Formula & System & Method & Remark & Net spin on the atom (in its Voronoi cell) [electrons] \\
\hline
Si (silicon) & substitutional Al atom adjacent to a substitutional Zn atom, charge 0, spin 1/2, about Cs symmetry, nucleus: Si with 4 Si at 2.35 to 2.36 Å, 3.8 Å from the atom with the most spin, mean of 2 alike & PBEsol on HSE06 geometries & the cell is far too small for this state & 0.019 \\